DFT results

Pb3S2Te [P-3m1] (P-3m1 order with 17% unlike pairs) was studied in DFT-LDA (remark: doubtful: it includes the strain energy of another functional's geometry), where its configurational energy relative to the ordered P-3m1 structure containing 33% unlike pairs equals 1.211 meV atom⁻¹.